First-principles data

Within LAK ΔSCF on r2SCAN geometries, an In atom (with a share of the trapped electrons; neighbours O at 2.13, 2.13 and 2.22 Å; nearest metal Zn at 2.64 Å; 1.95 Å from the defect) at an O vacancy holding one H (charge -1; as H on metal; the missing O was bonded to 1 In, 1 Ga and 1 Zn; nearest metals In at 2.0 Å, Zn at 2.0 Å, Ga at 2.0 Å, Ga at 3.0 Å and Zn at 3.7 Å) in InGaZnO4 in a low-density amorphous state at 4.75 g/cm³ (remark: not checked against measurements; a learned potential made the glass; it may ionize in a larger cell; metals trap two of the electrons, and in HSE06 such forms are almost never as stable as charge +1; without the cell's charged background, about 0.2 eV higher per unit of positive charge) is found to have an In 3d BE shift vs. mean In BE of the defect-free film of -1.12 eV. An In atom (with a share of the trapped electrons; neighbours O at 2.04, 2.18 and 2.19 Å; nearest metal Zn at 2.56 Å; 1.87 Å from the defect) at an O vacancy (charge 0; the missing O was bonded to 2 In and 2 Zn; nearest metals Zn at 1.8 Å, In at 1.9 Å, Zn at 2.2 Å, In at 2.5 Å and In at 2.9 Å) in amorphous mixed oxide of indium, gallium and zinc in the atomic proportions 2:1:2 was studied in HSE06 ΔSCF on r2SCAN geometries (remark: not checked against measurements; a learned potential made the glass; it may ionize in a larger cell), where its In 3d BE shift vs. mean In BE of the defect-free film equals -0.78 eV. Within HSE06 ΔSCF on r2SCAN geometries, an In atom (with a share of the trapped electrons; neighbours O at 2.12, 2.12, 2.17 and 2.31 Å; nearest metal Ga at 2.56 Å; 1.72 Å from the defect) at an O vacancy (charge 0; the missing O was bonded to 1 In, 2 Ga and 1 Zn; nearest metals Ga at 1.6 Å, In at 1.7 Å, Ga at 2.1 Å, Zn at 2.5 Å and Zn at 3.6 Å) in amorphous mixed oxide of indium, gallium and zinc in the atomic proportions 1:2:1 (remark: not checked against measurements; a learned potential made the glass) is found to have an In 3d BE shift vs. mean In BE of the defect-free film of -0.79 eV. An In atom (with a share of the trapped electrons; neighbours O at 2.16, 2.16, 2.21, 2.29 and 2.29 Å; nearest metal In at 2.96 Å; 1.89 Å from the defect) at an O vacancy (charge 0; the missing O was bonded to 2 In and 1 Ga; nearest metals In at 1.7 Å, In at 1.9 Å, Ga at 2.3 Å, In at 3.3 Å and In at 3.7 Å) in amorphous mixed oxide of indium, gallium and zinc in the atomic proportions 3:1:2 was studied in r2SCAN ΔSCF (remark: not checked against measurements; a learned potential made the glass; it may ionize in a larger cell), where its In 3d BE shift vs. mean In BE of the defect-free film equals -0.76 eV. Within LAK ΔSCF on r2SCAN geometries, an In atom (with a share of the trapped electrons; neighbours O at 2.24, 2.31, 2.34, 2.36 and 2.47 Å; nearest metal Zn at 3.04 Å; 3.02 Å from the defect) at interstitial H (charge -1; as a hydroxyl; nearest metals In at 2.7 Å, In at 2.7 Å, In at 3.0 Å, In at 3.3 Å and In at 3.5 Å) in amorphous mixed oxide of indium, gallium and zinc in the atomic proportions 3:1:1 (remark: not checked against measurements; a learned potential made the glass; it may ionize in a larger cell; metals trap two of the electrons, and in HSE06 such forms are almost never as stable as charge +1; without the cell's charged background, about 0.2 eV higher per unit of positive charge) is found to have an In 3d BE shift vs. mean In BE of the defect-free film of -1.00 eV. Within LAK ΔSCF on r2SCAN geometries, an In atom (with a share of the trapped electrons; neighbours O at 2.09, 2.11 and 2.19 Å; nearest metal In at 2.81 Å; 3.85 Å from the defect) at interstitial H (charge -1; as a hydroxyl; nearest metals Zn at 2.4 Å, Ga at 2.5 Å, In at 2.6 Å, In at 2.7 Å and In at 2.8 Å) in amorphous mixed oxide of indium, gallium and zinc in the atomic proportions 5:1:3 (remark: not checked against measurements; a learned potential made the glass; metals trap two of the electrons, and in HSE06 such forms are almost never as stable as charge +1; without the cell's charged background, about 0.2 eV higher per unit of positive charge) is found to have an In 3d BE shift vs. mean In BE of the defect-free film of -0.37 eV. Within HSE06 ΔSCF, an In atom (bonded to 5 O at 2.06 to 2.33 Å; 2.2 Å from the defect's centre; 1.1 Å into the amorphous In3GaZn2O8 from the interface) at an O vacancy with added 2 H (charge +4; 0.3 Å into the amorphous In3GaZn2O8 from the interface) in a stack of amorphous Al2O3 on amorphous In3GaZn2O8 (remark: atoms' shifts narrowly missed their lab check; one small model of the interface; includes a wider rearrangement of the stack; the passivant doesn't stay bonded at the defect; a lower structure may be missing) is found to have an In 3d XPS peak shift toward higher binding energy from the average position inside the amorphous In3GaZn2O8 before the defect is introduced of 0.76 eV. Within LAK ΔSCF on r2SCAN geometries, an In atom (neighbours O at 2.06, 2.06, 2.16 and 2.20 Å; H at 2.05 Å; nearest metal Ga at 3.23 Å; 2.05 Å from the defect) at an O vacancy holding two H (charge 0; as two H on metals; the missing O was bonded to 4 In; nearest metals In at 2.2 Å, In at 2.2 Å, In at 2.2 Å, In at 2.3 Å and In at 3.7 Å) in amorphous In-Ga-Zn oxide (In:Ga:Zn = 4:1:1) (remark: not checked against measurements; a learned potential made the glass; includes a lasting rearrangement of the glass) is found to have an In 3d BE shift vs. mean In BE of the defect-free film of 0.09 eV. An In atom (bonded to 5 O at 2.08 to 2.24 Å; 6.5 Å into the amorphous InGaZnO4 from the interface) in a stack of amorphous SiO2 on amorphous InGaZnO4 (model 2) was studied in r2SCAN ΔSCF on HSE06 geometries (remark: atoms' shifts narrowly missed their lab check; one small model of the interface), where its ΔBE(In 3d) vs. the amorphous InGaZnO4 interior mean equals -0.20 eV. An In atom (neighbours O at 2.08, 2.14, 2.18, 2.22, 2.31 and 2.37 Å; nearest metal In at 3.32 Å) in amorphous In2O3 (sample 1, generated by quenching, no defect introduced) was studied in HSE06 ΔSCF on r2SCAN geometries (remark: not checked against measurements; a learned potential made the glass), where its In 3d BE shift vs. mean In BE of the defect-free film equals -0.02 eV. An In atom (with a share of the trapped electrons; neighbours O at 2.18, 2.22, 2.24, 2.30 and 2.63 Å; nearest metal In at 3.15 Å; 1.86 Å from the defect) at an O vacancy (charge 0; the missing O was bonded to 2 In and 1 Zn; nearest metals In at 1.7 Å, In at 1.9 Å, Zn at 2.1 Å, In at 3.4 Å and In at 3.5 Å) in amorphous mixed oxide of indium, gallium and zinc in the atomic proportions 10:1:1 was studied in LAK ΔSCF on r2SCAN geometries (remark: not checked against measurements; a learned potential made the glass; it may ionize in a larger cell), where its In 3d BE shift vs. mean In BE of the defect-free film equals -0.20 eV. An In atom (with a share of the trapped electrons; neighbours O at 2.11, 2.22, 2.23 and 2.42 Å; nearest metal Zn at 2.56 Å; 2.94 Å from the defect) at an O vacancy holding one H (charge -1; as H on metal; the missing O was bonded to 2 In and 2 Zn; nearest metals Zn at 1.5 Å, Zn at 2.1 Å, In at 2.5 Å, In at 2.5 Å and In at 2.9 Å) in amorphous mixed oxide of indium, gallium and zinc in the atomic proportions 2:1:1 was studied in HSE06 ΔSCF on r2SCAN geometries (remark: not checked against measurements; a learned potential made the glass; it may ionize in a larger cell; metals trap two of the electrons, and in HSE06 such forms are almost never as stable as charge +1; includes a lasting rearrangement of the glass; without the cell's charged background, about 0.2 eV higher per unit of positive charge), where its In 3d BE shift vs. mean In BE of the defect-free film equals -0.37 eV.